r2SCAN+SOC predicts that B2 TiRu (No. 221) (r2SCAN lattice parameters and atomic positions) has a ρ₀ × λ, isotropic constant electron mean free path of 16.6 ×10⁻¹⁶ Ω m².